{"formula": "amorphous oxide of In and Ga in the atomic ratio 1:5", "case": "O atom (bonded to 3 Ga; 3.38 Å from the defect) at an O vacancy holding one H (charge -1; as H on metal; the missing O was bonded to 3 Ga; nearest metals Ga at 1.9 Å, Ga at 2.0 Å, Ga at 2.6 Å, Ga at 3.2 Å and Ga at 3.4 Å)", "xc": "HSE06 on r2SCAN geometries", "remark": "such values missed their lab check; a learned potential made the glass; metals trap two of the electrons, and in HSE06 such forms are almost never as stable as charge +1", "¹⁷O quadrupole coupling C_Q (eQV_zz/h) [MHz]": 5.65}